Computed values

Crystal  Symmetry  Method  Result  measured
Ir6 La4 O19  I23, cubic  r2SCAN  density 8.98 g/cm³; energy above competing phases 19 meV/atom; cohesive energy 5.78 eV/atom  -
tetragonal LaC₂  I4/mmm, tetragonal  rev-vdW-DF2  density 5.37 g/cm³; energy above competing phases -4 meV/atom; states at Fermi level 0.35 per eV per atom  density 5.35 g/cm³ (293 K)
In1 Sb1  Pbam, orthorhombic  r2SCAN+rVV10  density 5.57 g/cm³; energy above competing phases 45 meV/atom; cohesive energy 2.88 eV/atom  In1 Sb1 (F-43m): density 5.789 g/cm³ (single crystal, 293 K), cohesive energy 542 kJ/mol (heats of formation)
Mn5 O8 Zn3  P1, triclinic  r2SCAN+U  density 4.87 g/cm³; energy above competing phases 12 meV/atom  -
Au4 Hf1 Sc1  P4/mmm, tetragonal  r2SCAN  density 15.29 g/cm³; energy above competing phases 8 meV/atom; cohesive energy 4.77 eV/atom; states at Fermi level 0.22 per eV per atom  -
InSiPS  Cmc21  r2SCAN+rVV10  density 3.76 g/cm³; energy above competing phases 96 meV/atom; cohesive energy 3.88 eV/atom  -
Co1 O4 Ta1  P-42₁m, tetragonal  r2SCAN  density 8.25 g/cm³; energy above competing phases 48 meV/atom; cohesive energy 6.31 eV/atom  -
Ba2 N1  R-3m, rhombohedral  optB86b-vdW  density 4.74 g/cm³; energy above competing phases -17 meV/atom; states at Fermi level 0.77 per eV per atom  -
1T-TaS₂  P-3m1, trigonal  optB86b-vdW  density 7.07 g/cm³; energy above competing phases 20 meV/atom; states at Fermi level 0.50 per eV per atom  density 7.1 g/cm³ (1s, pycnometry)
Eu2Ag6Zn3In8  R-3m  r2SCAN  density 8.55 g/cm³; energy above competing phases 48 meV/atom; cohesive energy 2.60 eV/atom; states at Fermi level 0.27 per eV per atom  -
Ba3Ga2N4  Pnna  r2SCAN  density 6.14 g/cm³; energy above competing phases -21 meV/atom; cohesive energy 4.14 eV/atom  density 6.148 g/cm³ (orthorhombic, calculated from X-ray cell)
B1 Be5 Co3  P-62m, hexagonal  r2SCAN  density 5.30 g/cm³; cohesive energy 4.58 eV/atom; states at Fermi level 0.272 per eV per atom  -